With HSE12s, we obtain for Hg3Zn3SSe5 (P3m1) (+1.2% biaxial strain in the (0001) plane) a calculated E_gap of 0.69 eV.
Calculations on YC (Cmcm) with HSE06 yield a calculated E_gap of 0.00 eV.